DFT results

Nb, slab cut parallel to the (111) plane, around 8 angstroms thick, outermost niobium swapped out for tantalum / GGA-PBEsol / average DOS within approximately ±0.2 eV of the Fermi level 1.247 states/eV per atom
AlB$_2$, slab cut parallel to the (11-20) plane, around 8 Å in thickness / LDA / average DOS within approximately ±0.2 eV of the Fermi level 0.176 states/eV per atom
PtAs2, (001) film, about 11 Å thick, with P for the outermost As / GGA-PBEsol / average DOS within approximately ±0.2 eV of the Fermi level 0.447 states/eV per atom
(110) Li$_2$PtSb surface in #216, thickness t = 13.5 Å / GGA-PBEsol / average DOS within approximately ±0.2 eV of the Fermi level 0.345 states/eV per atom